Computed values

| Formula | Space group | System | Method | Remark | Result |
|---|---|---|---|---|---|
| CaCuBi | P-62m, #189 | (10-10) slab, t_film = 18.6 Å | PBEsol | - | γ_surf 0.73 J m-2 |
| ferroelectric orthorhombic HfO2 | - | Y replacing Hf (Y_Hf), doped with 12.5% yttrium | PBEsol | - | total magnetic moment per cell 0.972 μB; maximum local spin moment 0.143 μB |
| Hf6GaP2 | P-62m | (10-10) surface, 6.2 Å film | HSE06 | - | density of states within about 0.2 eV of the Fermi energy 0.898 states/eV per atom |
| HfTiAsP | P-3m1, #164 | (11-20) slab, t_film = 3.6 Å | rev-vdW-DF2 | doubtful: it includes the strain energy of another functional's geometry | γ_surf 1.50 J m-2 |
| Fe3Pt2Ni | C2/m, #12 | (100) slab, t_film = 6.4 Å | EAM (force field) | - | γ_surf 2.55 J m-2 |
| Ga4TeSe3 | Pmn2_1, #31 | Br replacing Te (Br_Te), 1 out of 4 | r2SCAN+D3(BJ) | doubtful | substitutional energy 0.44 eV |
| SnGeBi2Se5 | Cm | (010) surface, 11.6 Å film | r2SCAN | - | γ_surf 0.13 J m-2 |
| Pd3CuIn2 | P4/mmm, #123 | (110) slab, t_film = 9.2 Å | HSE06 | doubtful: it includes the strain energy of another functional's geometry | γ_surf 0.95 J m-2 |